Simulation summary

With r2SCAN on HSE06 geometries, we obtain for Ge on Al's site next to Mg on Al's site in wurtzite AlN (P63mc) (charge +1, spin 1/2, about Cs symmetry, nucleus: N with 4 Al at 1.88 to 1.90 Å, 2.9 Å from the atom with the most spin) a C$_Q$(¹⁴N) of 0.40 MHz and a net unpaired spin inside the atomic Voronoi polyhedron of 0.064 electrons.